DFT results

Compound & Space group & System & Theory & Remark & Result \\
\hline
Ba2AuSb & P4/mmm & - & r2SCAN meta-GGA & - & density of states N(E) averaged over approximately E_F ± 0.4 eV 0.321 states/eV per atom \\
GeSe2 & I-42d, No. 122 & Ti on the Ge site (TiGe), sublattice concentration 1/16 & r2SCAN meta-GGA & - & substitutional energy -2.03 eV \\
LaAg4Al2 intermetallic & I4/mmm, No. 139 & (100) surface plane, film thickness 3.5 Å & MS-B86bl & - & calculated energy gap 0.00 eV \\
ordered In0.5Ga0.5Te(101) surface & I4/mcm, No. 140 & film thickness 10.4 Å & DFT-LDA & - & electron work function 4.43 eV \\
InVO4-V & - & Fe on the In site (Fe_In), sublattice concentration 1/4 & HSE06 hybrid DFT & - & calculated widest band gap in the vicinity of the Fermi level 3.097 eV; calculated electronic gap between occupied and empty levels 3.097 eV; cell spin magnetic moment 5 μB; maximum local spin moment 4.082 μB \\
Ba3Se2Po(10-10) surface & P-3m1, No. 164 & film thickness 4.1 Å & DFT (PBEsol) & - & ionisation energy 3.50 eV \\
calcium iridium oxide CaIrO3 & P6_322, No. 182 & Ga on the Ir site (GaIr), sublattice concentration 1/6 & HSE06 hybrid DFT & - & substitutional energy -2.28 eV \\
VRuCoSi3 & R3m & neutral Ru-on-Co antisite, 24-atom cell, from the pure elements & MS1 & doubtful: it includes the strain energy of another functional's geometry & E_form 0.42 eV \\
americium iodide AmI2 & P2_1/c, No. 14 & (001) surface plane, film thickness 7.6 Å & HISS & - & conduction band minimum below the vacuum level 3.71 eV \\
yttrium aluminum oxide Y3AlO6 & R-3, No. 148 & neutral Al vacancy (VAl) (site 1 of 2), 40-site supercell & r2SCAN meta-GGA & - & average outward movement of the atoms coordinating the defect site 0.205 angstrom; largest displacement of a host atom 0.212 angstrom \\
yttrium scandium nitride Y2ScN3 & P-3m1, No. 164 & - & HSE06 hybrid DFT & - & cell volume per atom 13.4 Å3/atom \\
Al5NP4 & Imm2, No. 44 & - & PBEsol+D3(BJ) & - & calculated energy gap 0.47 eV \\